Simulation summary

r2SCAN+rVV10 run on thallium monochloride (Cmcm) finished: m_dh* = 0.89 m_e, effective density of states for holes at room temperature = 2.1e+19 cm⁻³, E(VB) − E(VB−1) = 0.11 eV
r2SCAN+rVV10 run on S2Se2VY (P-1) finished: m_dh* = 2.5 m_e, effective density of states for holes at room temperature = 1e+20 cm⁻³, E(VB) − E(VB−1) = 0.25 eV
r2SCAN+rVV10 run on bismuth oxyselenide (C2/c) finished: m_dh* = 3.1 m_e, effective density of states for holes at room temperature = 1.4e+20 cm⁻³, E(VB) − E(VB−1) = 0.15 eV
r2SCAN+U+rVV10 run on V3OF11 (P21) finished: m_dh* = 11 m_e, effective density of states for holes at room temperature = 9.3e+20 cm⁻³, separation of the two highest valence bands in the VBM spin channel = 0.07 eV
r2SCAN+rVV10 run on AgBr4Na (P21/c) finished: m_dh* = 4.3 m_e, effective density of states for holes at room temperature = 2.3e+20 cm⁻³, E(VB) − E(VB−1) = 0.03 eV
r2SCAN+rVV10 run on PbSnI4 (C2/m) finished: m_dh* = 1.9 m_e, effective density of states for holes at room temperature = 6.6e+19 cm⁻³, E(VB) − E(VB−1) = 0.44 eV
r2SCAN+U+rVV10 run on Cl2FeO2Sn2 (C2/m) finished: m_dh* = 2.7 m_e, effective density of states for holes at room temperature = 1.1e+20 cm⁻³, separation of the two highest valence bands in the VBM spin channel = 0.09 eV
r2SCAN+rVV10 run on BiF3N2 (P21/m) finished: m_dh* = 8.3 m_e, effective density of states for holes at room temperature = 5.9e+20 cm⁻³, E(VB) − E(VB−1) = 0.00 eV
r2SCAN+rVV10 run on F5ITl2 (P-1) finished: m_dh* = 2.0 m_e, effective density of states for holes at room temperature = 7.3e+19 cm⁻³, E(VB) − E(VB−1) = 0.70 eV
r2SCAN+rVV10 run on beta-platinous iodide finished: m_dh* = 4.6 m_e, effective density of states for holes at room temperature = 2.4e+20 cm⁻³, E(VB) − E(VB−1) = 0.00 eV
r2SCAN+rVV10 run on β-dialuminum tritelluride (P21/c) finished: m_dh* = 3.0 m_e, effective density of states for holes at room temperature = 1.3e+20 cm⁻³, E(VB) − E(VB−1) = 0.00 eV
r2SCAN+rVV10 run on ClI2Y2 (C2/m) finished: m_dh* = 11 m_e, effective density of states for holes at room temperature = 9.7e+20 cm⁻³, E(VB) − E(VB−1) = 0.21 eV